Computed values

LiPt2Be (P4/mmm); DFT (r2SCAN); phonon-limited resistivity at 300 K along the best direction in r2SCAN: 3.03 μΩ cm; ratio of the highest to the lowest resistivity by direction in r2SCAN: 1.06; phonon-limited resistivity at 77 K by Ziman's formula in r2SCAN: 0.47 μΩ cm; rise of the phonon-limited resistivity with temperature at 300 K in r2SCAN: 0.393 % per K; Drude lifetime of the electrons at 300 K in r2SCAN: 27.2 fs; plasma energy in r2SCAN: 7.63 eV